amorphous ternary oxide containing indium and zinc in a mole ratio of 1 to 1, In atom (bonded to 5 O; 2.83 Å from the defect) at interstitial H (charge -1; as a hydroxyl; nearest metals In at 2.5 Å, In at 2.7 Å, In at 2.8 Å, In at 2.8 Å and In at 3.1 Å) by DFT-r2SCAN (remark: such values missed their lab check, which had only other elements; a learned potential made the glass; it may ionize in a larger cell; metals trap two of the electrons, and in HSE06 such forms are almost never as stable as charge +1) => quadrupole coupling C_Q of ¹¹⁵In 144 MHz, field-gradient asymmetry η 0.65
amorphous In-Ga oxide (In:Ga = 3:1), In atom (bonded to 6 O; 3.59 Å from the defect) at an O vacancy (charge +2; the missing O was bonded to 2 In and 2 Ga; nearest metals Ga at 2.0 Å, Ga at 2.1 Å, In at 2.6 Å, In at 2.7 Å and In at 3.6 Å) by LAK on r²SCAN geometries (remark: such values missed their lab check, which had only other elements; a learned potential made the glass; the sign means little, as η is near 1) => quadrupole coupling C_Q of ¹¹⁵In -127 MHz
amorphous ternary oxide containing indium and gallium in a mole ratio of 2 to 1, In atom (bonded to 5 O at 2.06 to 2.25 Å), pristine structure from quench run 8 by HSE06 on r²SCAN geometries (remark: such values missed their lab check, which had only other elements; a learned potential made the glass) => quadrupole coupling C_Q of ¹¹⁵In 226 MHz
amorphous ternary oxide containing indium and zinc in a mole ratio of 1 to 2, In atom (bonded to 4 O and 1 H; to 6 O without the defect; 1.77 Å from the defect) at an O vacancy holding one H (charge -1; as H on metal; the missing O was bonded to 3 In and 2 Zn; nearest metals In at 1.8 Å, Zn at 2.1 Å, In at 2.3 Å, In at 2.8 Å and Zn at 2.9 Å) by LAK on r²SCAN geometries (remark: such values missed their lab check, which had only other elements; a learned potential made the glass; it may ionize in a larger cell; metals trap two of the electrons, and in HSE06 such forms are almost never as stable as charge +1) => quadrupole coupling C_Q of ¹¹⁵In -386 MHz
amorphous In2O3, In atom (bonded to 6 O at 2.05 to 2.32 Å), defect-free, quenched sample 5 by DFT-r2SCAN (remark: such values missed their lab check, which had only other elements; a learned potential made the glass) => quadrupole coupling C_Q of ¹¹⁵In -149 MHz, field-gradient asymmetry η 0.55
amorphous In-Ga-Zn-O (In:Ga:Zn = 3:2:1), In atom (bonded to 6 O at 2.11 to 2.59 Å), pristine structure from quench run 6 by DFT-r2SCAN (remark: such values missed their lab check, which had only other elements; a learned potential made the glass) => quadrupole coupling C_Q of ¹¹⁵In 178 MHz, field-gradient asymmetry η 0.63
amorphous In-Ga-Zn-O (In:Ga:Zn = 5:1:3), In atom (bonded to 5 O and 1 H; to 6 O without the defect; 1.89 Å from the defect) at interstitial H (charge -1; as H on metal; nearest metals Zn at 1.7 Å, In at 1.9 Å, Zn at 2.5 Å, Ga at 2.9 Å and In at 3.2 Å) by LAK on r²SCAN geometries (remark: such values missed their lab check, which had only other elements; a learned potential made the glass; usually not the lowest form at this charge) => quadrupole coupling C_Q of ¹¹⁵In -204 MHz
amorphous In-Zn oxide (In:Zn = 2:1), In atom (bonded to 5 O; to 6 O without the defect; 3.81 Å from the defect) at an O vacancy holding one H (charge +1; as H on metal; the missing O was bonded to 2 In and 2 Zn; nearest metals Zn at 1.8 Å, Zn at 2.0 Å, In at 2.1 Å, In at 3.0 Å and In at 3.7 Å) by LAK on r²SCAN geometries (remark: such values missed their lab check, which had only other elements; a learned potential made the glass; includes a lasting rearrangement of the glass) => quadrupole coupling C_Q of ¹¹⁵In -199 MHz
amorphous ternary oxide containing indium and gallium in a mole ratio of 1 to 1, In atom (bonded to 6 O; 2.82 Å from the defect) at interstitial H (charge +1; as a hydroxyl; nearest metals In at 2.5 Å, Ga at 2.7 Å, In at 2.7 Å, In at 2.8 Å and Ga at 2.9 Å) by LAK on r²SCAN geometries (remark: such values missed their lab check, which had only other elements; a learned potential made the glass) => quadrupole coupling C_Q of ¹¹⁵In 136 MHz
amorphous In-Ga-Zn oxide (In:Ga:Zn = 10:1:1), In atom (bonded to 6 O at 2.09 to 2.34 Å), defect-free, quenched sample 5 by DFT-r2SCAN (remark: such values missed their lab check, which had only other elements; a learned potential made the glass) => quadrupole coupling C_Q of ¹¹⁵In -159 MHz, field-gradient asymmetry η 0.32
amorphous In-Ga-Zn oxide (In:Ga:Zn = 1:2:1), In atom (bonded to 5 O; to 6 O without the defect; 2.41 Å from the defect) at an O vacancy (charge +2; the missing O was bonded to 2 In and 1 Ga; nearest metals Ga at 2.4 Å, In at 2.4 Å, In at 2.4 Å, Zn at 3.0 Å and In at 3.6 Å) by DFT-r2SCAN (remark: such values missed their lab check, which had only other elements; a learned potential made the glass) => quadrupole coupling C_Q of ¹¹⁵In 96 MHz, field-gradient asymmetry η 0.66
amorphous In-Ga-Zn-O (In:Ga:Zn = 4:1:1), In atom (bonded to 5 O and 1 H; to 6 O without the defect; 2.00 Å from the defect) at an O vacancy holding one H (charge +1; as H on metal; the missing O was bonded to 3 In; nearest metals In at 2.1 Å, In at 2.2 Å, In at 2.9 Å, In at 3.7 Å and In at 3.7 Å) by DFT-r2SCAN (remark: such values missed their lab check, which had only other elements; a learned potential made the glass; the sign means little, as η is near 1) => quadrupole coupling C_Q of ¹¹⁵In -138 MHz, field-gradient asymmetry η 0.99
amorphous In-Ga-Zn-O (In:Ga:Zn = 1:3:6), In atom (bonded to 4 O; 3.98 Å from the defect) at an O vacancy holding one H (charge +1; as H on metal; the missing O was bonded to 4 Zn; nearest metals Zn at 1.8 Å, Zn at 2.1 Å, Zn at 2.7 Å, Zn at 2.8 Å and Ga at 3.5 Å) by LAK on r²SCAN geometries (remark: such values missed their lab check, which had only other elements; a learned potential made the glass) => quadrupole coupling C_Q of ¹¹⁵In -270 MHz
amorphous In-Ga-Zn-O (In:Ga:Zn = 2:1:3), In atom (bonded to 5 O; 3.34 Å from the defect) at interstitial H (charge +1; as a hydroxyl; nearest metals Zn at 2.4 Å, In at 2.5 Å, Zn at 2.7 Å, In at 2.7 Å and Ga at 3.0 Å) by DFT-r2SCAN (remark: such values missed their lab check, which had only other elements; a learned potential made the glass; includes a lasting rearrangement of the glass) => quadrupole coupling C_Q of ¹¹⁵In -162 MHz, field-gradient asymmetry η 0.35
amorphous In-Zn oxide (In:Zn = 1:3), In atom (bonded to 5 O; 3.09 Å from the defect) at interstitial H (charge +1; as a hydroxyl; nearest metals Zn at 2.4 Å, In at 2.5 Å, Zn at 2.5 Å, In at 2.6 Å and Zn at 3.0 Å) by LAK on r²SCAN geometries (remark: such values missed their lab check, which had only other elements; a learned potential made the glass) => quadrupole coupling C_Q of ¹¹⁵In -272 MHz
amorphous ternary oxide containing indium and zinc in a mole ratio of 5 to 1, In atom (bonded to 6 O; to 5 O without the defect; 2.87 Å from the defect) at an O vacancy holding one H (charge +1; as H on metal; the missing O was bonded to 4 In; nearest metals In at 2.0 Å, In at 2.3 Å, In at 2.5 Å, In at 2.9 Å and Zn at 3.4 Å) by LAK on r²SCAN geometries (remark: such values missed their lab check, which had only other elements; a learned potential made the glass) => quadrupole coupling C_Q of ¹¹⁵In -287 MHz